Computed values

DFT-PBEsol run on UCdO4 [Cmmm] finished: softest optical mode frequency at q = 0 (negative if unstable) = 84.30 1/cm, mean electronic dielectric constant ε∞ = 5.409, n_avg (long-wavelength limit, mean over directions) = 2.326
DFT (LDA) run on CaZrN2 [R-3m] finished: softest optical mode frequency at q = 0 (negative if unstable) = 153.2 1/cm